{"formula": "pristine α-Al2O3(0001)", "case": "Cl atom (bonded to Zr) of intact adsorbed ZrCl4, coverage 0.73 × 10¹⁴ cm⁻²", "xc": "r²SCAN+rVV10", "bond length Cl-Zr [Å]": 2.42, "height above the adsorbate-free surface's top heavy atom [Å]": 2.7}